Task: estimate the GGA-PBEsol result for RuZrN2 (No. 166) (remark: doubtful: it includes the strain energy of another functional's geometry).
Answer: E_f -0.95 eV/atom

Task: estimate the GGA-PBEsol result for the (11-20) face of NbTaN (No. 156) (film thickness 7.7 Å).
Answer: specific surface energy 2.97 J/m^2

Q: What does vdW-DF-cx give for the (11-20) face of CdPbSSe (No. 160) (film thickness 6.1 Å)?
A: The E_vac − E_CBM is 3.03 eV.

Q: What does GGA-PBEsol give for the (11-20) face of CdSiCS (No. 156) (film thickness 6.7 Å)?
A: The specific surface energy is 0.57 J/m^2.